Computed values

According to r2SCAN+rVV10, Ta2O3(SeO4)2 in R-3m has a layer height h from lowest to highest nucleus of 9.07 angstrom, a monolayer strain on release from the crystal of 0.0 %, a stacking period per layer in the parent crystal of 8.30 angstrom and a distance of closest approach between atoms of different layers of 3.10 angstrom.
At the r2SCAN+rVV10 level, monoclinic InGaS$_3$ in C2/m, No. 12 shows a layer height h from lowest to highest nucleus of 8.06 angstrom, a stacking period per layer in the parent crystal of 9.91 angstrom and a distance of closest approach between atoms of different layers of 3.65 angstrom.
According to r2SCAN+rVV10, rhombohedral Ta$_3$NbS$_8$ in R$\bar{3}$m, No. 166 has a layer height h from lowest to highest nucleus of 3.04 angstrom, a monolayer strain on release from the crystal of 0.2 %, a stacking period per layer in the parent crystal of 6.09 angstrom and a distance of closest approach between atoms of different layers of 3.60 angstrom.
According to r2SCAN+rVV10, HgInSI in P3m1 has a layer height h from lowest to highest nucleus of 5.60 angstrom, a monolayer strain on release from the crystal of -0.2 %, a stacking period per layer in the parent crystal of 8.82 angstrom and a distance of closest approach between atoms of different layers of 3.97 angstrom.
According to r2SCAN+rVV10, trigonal AlSiAsSe in P3m1, No. 156 has a layer height h from lowest to highest nucleus of 4.64 angstrom, a monolayer strain on release from the crystal of -0.2 %, a stacking period per layer in the parent crystal of 8.02 angstrom and a distance of closest approach between atoms of different layers of 4.01 angstrom.
At the r2SCAN+rVV10 level, monoclinic C$_{12}$H$_8$CuN$_4$O$_2$ in P2$_1$, No. 4 shows a layer height h from lowest to highest nucleus of 9.29 angstrom, a stacking period per layer in the parent crystal of 7.88 angstrom and a distance of closest approach between atoms of different layers of 2.52 angstrom.
At the r2SCAN+rVV10 level, monoclinic Tl$_2$(SeO$_3$)$_3$ in P2$_1$/c, No. 14 shows a layer height h from lowest to highest nucleus of 7.74 angstrom, a stacking period per layer in the parent crystal of 8.29 angstrom and a distance of closest approach between atoms of different layers of 2.89 angstrom.
At the r2SCAN+rVV10 level, Ti2IrTe6 in C2/m shows a layer height h from lowest to highest nucleus of 3.58 angstrom, a stacking period per layer in the parent crystal of 6.90 angstrom and a distance of closest approach between atoms of different layers of 3.97 angstrom.
According to r2SCAN+rVV10, trigonal Ba$_3$N$_2$ in P$\bar{3}$m1, No. 164 has a layer height h from lowest to highest nucleus of 6.19 angstrom, a monolayer strain on release from the crystal of 0.0 %, a stacking period per layer in the parent crystal of 10.67 angstrom and a distance of closest approach between atoms of different layers of 5.02 angstrom.
At the r2SCAN+rVV10 level, rhombohedral Ca$_2$CoIr in R3m, No. 160 shows a layer height h from lowest to highest nucleus of 3.71 angstrom, a monolayer strain on release from the crystal of 0.9 %, a stacking period per layer in the parent crystal of 7.42 angstrom and a distance of closest approach between atoms of different layers of 4.23 angstrom.
At the r2SCAN+rVV10 level, tetragonal Ba$_2$RuRhSi$_2$ in P$\bar{4}$m2, No. 115 shows a layer height h from lowest to highest nucleus of 5.41 angstrom, a monolayer strain on release from the crystal of 0.0 %, a stacking period per layer in the parent crystal of 9.49 angstrom and a distance of closest approach between atoms of different layers of 4.96 angstrom.
At the r2SCAN+rVV10 level, monoclinic GaAl$_2$Te$_3$ in C2/m, No. 12 shows a layer height h from lowest to highest nucleus of 5.52 angstrom, a stacking period per layer in the parent crystal of 7.67 angstrom and a distance of closest approach between atoms of different layers of 4.05 angstrom.
According to r2SCAN+rVV10, monoclinic HfTe$_5$ in Cm, No. 8 has a layer height h from lowest to highest nucleus of 4.02 angstrom, a stacking period per layer in the parent crystal of 7.06 angstrom and a distance of closest approach between atoms of different layers of 4.02 angstrom.
At the r2SCAN+rVV10 level, rhombohedral TlSrSeCl in R3m, No. 160 shows a layer height h from lowest to highest nucleus of 4.98 angstrom, a monolayer strain on release from the crystal of -0.3 %, a stacking period per layer in the parent crystal of 7.78 angstrom and a distance of closest approach between atoms of different layers of 3.71 angstrom.